DFT results

Within r2SCAN meta-GGA, dilute-limit Pb incorporation in YGa2 in No. 191 is found to have an Y-site substitutional solution enthalpy of Pb of 0.94 eV, an enthalpy of solution of Pb substituting for Y at the solubility limit of 0.94 eV, a volume change per Pb atom substituting for Y of 8.9 Å3 and a solute–vacancy binding energy of Pb substituting for Y of 0.27 eV.